Calculated properties

- intermetallic Mg2Ti3Pt23(0001) surface (space group #166), slab: large: DFT (r2SCAN) DFT-r2SCAN adsorption energy of atomic hydrogen -0.46 eV, r2SCAN-calculated adsorption energy E_ads for OH 0.84 eV, E_ads(H) − E_ads(OH) (r²SCAN) -1.30 eV
- Ti6C2O (space group P42/mnm), (110) surface: DFT (r2SCAN) DFT-r2SCAN adsorption energy of atomic hydrogen -1.17 eV
- intermetallic CaPdTl2(010) surface (space group #63), slab: large: DFT (r2SCAN) DFT-r2SCAN adsorption energy of atomic hydrogen 0.11 eV, r2SCAN-calculated adsorption energy E_ads for CO -0.64 eV, E_ads(H) − E_ads(CO) (r²SCAN) 0.75 eV
- orthorhombic dimanganese boride(010) surface (space group #70): DFT (r2SCAN) DFT-r2SCAN adsorption energy of atomic hydrogen -0.81 eV, DFT-r2SCAN adsorption energy of atomic nitrogen -1.20 eV, difference in adsorption energies (H minus N) at the r²SCAN level 0.39 eV